DFT results

CsMg4P3 (space group P4/mmm) / vdW-DF3-opt1 / harmonic average of the effective mass of holes over crystal directions 0.684 m₀
LiAgAl2Se3Te (space group P1) / DFT (PBEsol) (remark: doubtful) / harmonic average of the effective mass of holes over crystal directions 0.458 m₀
Li3TaSSe3 (space group R3m) / SG4 (remark: doubtful) / harmonic average of the effective mass of holes over crystal directions 1.699 m₀
Ag2GaBSe4 (space group I-4) / hybrid DFT (HSE06) (remark: doubtful) / harmonic average of the effective mass of holes over crystal directions 0.690 m₀
K6OSI2 (space group Fm-3m) / DFT (PBEsol) / harmonic average of the effective mass of holes over crystal directions 1.127 m₀ / polycrystalline shear modulus in the Voigt-Reuss-Hill approximation 9.09 GPa / Young's modulus (Voigt–Reuss–Hill average) 23.16 GPa / elastic tensor component C11 39.65 GPa / elastic tensor component C12 5.81 GPa
RbKCl2F2 (space group Cmcm) / WC (remark: doubtful) / harmonic average of the effective mass of holes over crystal directions 3.286 m₀
BaSiSe3 (space group C2/m) / r2SCAN-L (remark: doubtful) / harmonic average of the effective mass of holes over crystal directions 1.091 m₀
In5Al2P4As3 (space group R3m) / rev-vdW-DF2 / harmonic average of the effective mass of holes over crystal directions 0.120 m₀
InGaAl3Sb5 (space group Imm2) / DFT (r2SCAN) / harmonic average of the effective mass of holes over crystal directions 0.161 m₀ / polycrystalline shear modulus in the Voigt-Reuss-Hill approximation 30.34 GPa / Young's modulus (Voigt–Reuss–Hill average) 76.38 GPa / νH 0.259 / estimated Vickers hardness (empirical correlation) 4.581 GPa
BaGeTe2 (space group R-3m) / DFT (r2SCAN) (remark: doubtful) / harmonic average of the effective mass of holes over crystal directions 0.541 m₀
Pb2SeBr2 (space group R-3m) / DFT-LDA / harmonic average of the effective mass of holes over crystal directions 0.392 m₀ / polycrystalline shear modulus in the Voigt-Reuss-Hill approximation 12.84 GPa / Young's modulus (Voigt–Reuss–Hill average) 33.17 GPa / elastic tensor component C11 53.20 GPa / elastic tensor component C12 17.72 GPa
pseudobrookite-type Sc2TiO5 / DFT (PBEsol) / harmonic average of the effective mass of holes over crystal directions 1.379 m₀ / polycrystalline shear modulus in the Voigt-Reuss-Hill approximation 66.33 GPa / Young's modulus (Voigt–Reuss–Hill average) 176.4 GPa / νH 0.330 / aggregate compressional wave velocity VP 8.445 km/s